Simulation summary

We ran HSE06 on Sc4CuAgGa6 (space group Fmm2) (remark: doubtful: the cell and its end members may not have kept one structure) and found that its ΔH_mix relative to Sc2CuGa3 (Pmm2) and Sc2AgGa3 (Pmm2) is 3.079 meV per atom.